Computed values

Within DFT-r2SCAN, GaBBi2 (space group P-4m2) (at 4 GPa) is found to have a DOS within ~0.2 eV of EF of 0.083 states/eV per atom.
Within revPBE+D3(BJ), Ag₃Au (space group P6₃/mmc) is found to have a DOS within ~0.2 eV of EF of 0.295 states/eV per atom.
Within rev-vdW-DF2, TaSSe (space group P6̄m2) is found to have a V/N of 20.8 Å³/atom.
Within rev-vdW-DF2, Pb₄SiC₃ (space group P3m1) is found to have a heat of formation of 1.22 eV/atom.
Within DFT-PBEsol, PbBi₂Ba (space group P4/mmm) (remark: doubtful) is found to have a ⟨vF⟩ of 6.006 10⁵ m/s.
Mo3CrN4 (space group C2/m) was studied in DFT-PBEsol, where its magnetization M equals 0.00 μ_B/atom.
Si₂Bi₂O (space group I4/mmm) (same cell size and shape as Si₂Sb₂O) was studied in DFT-PBE, where its average nearest-neighbor distance equals 2.074 Å and its mean bond length between the Bi site and its 4 nearest neighbours equals 2.742 Å.
Within WC, Ta2Nb3As5 (space group C2/m) (at 12 GPa) (remark: doubtful: the cells may differ in a second way, such as a distortion that only some of them made, so their differences needn't come from the stated change) is found to have a DOS within ~0.2 eV of EF of 0.429 states/eV per atom.
NbTaN₂ (space group Pmm2) (under biaxial strain of +3% in the (001) plane) was studied in DFT (LDA), where its calculated band-gap energy equals 0.00 eV.
Within DFT (LDA), BiSbSTe₂ (space group R3m) (under biaxial strain of +1% in the (0001) plane) is found to have a strain energy of 1.444 meV per atom and an average in-plane stress (tensile positive) of 0.792 GPa.
NbSi4C4Sn (space group Imm2) was studied in DFT-PBE, where its V/N equals 13.4 Å³/atom.
Al₂GaSb₂As (space group Imm2) was studied in DFT-PBE, where its frequency of the lowest Γ-point optical mode (negative values denote imaginary frequencies) equals 64.55 cm⁻¹.